When GaP (cubic, F-43m) is measured, the electron affinity is 4 eV. Within revPBE, the 2H-gallium phosphide (10-10) surface (6.7 Å thin film) is found to have an E_vac − E_CBM of 3.56 eV.
the TiZrCN (110) surface (space group P4/mmm) (9.0 Å thin film) was studied in r²SCAN, where its electron work function equals 3.04 eV.
Within r²SCAN, Al8N2As4SbP (space group Fmm2) is found to have a calculated electronic band gap of 0.82 eV.
Within PW91+U, the CdMnZnTe3 (010) surface (space group Imm2) (4.4 Å thin film) is found to have a maximum spin magnetic moment on a single atom of 4.547 μ_B.
A 2D form of MgHgI4 (space group P2_1/m) (1L nanosheet) was studied in LDA, where its ionization potential equals 6.08 eV.
the alpha-ThSi2-type lanthanum disilicide (100) surface (space group I4_1/amd) (10.7 Å thin film) was studied in LDA, where its electron work function equals 3.69 eV.
Within PBEsol+D3, a (111)-oriented film of indium (In) (film thickness ~10 Å) is found to have an electron work function of 3.87 eV.
Within MACE-MPA-0+D3(BJ) (machine-learned potential), Sc8InGaAl2N12 (space group P-1) is found to have a Hill shear modulus of 140.0 GPa, an aggregate Young's modulus Y (VRH) of 346.1 GPa, a max. Γ phonon freq. (computed cell) of 686.1 cm^-1, an enthalpy of mixing ΔH_mix from the C2/m end members Sc4InAlN6 and Sc4GaAlN6 of 3.508 meV per atom, a Hill-averaged Poisson ratio of 0.236 and a longitudinal wave velocity of the polycrystalline aggregate of 9.037 km s⁻¹.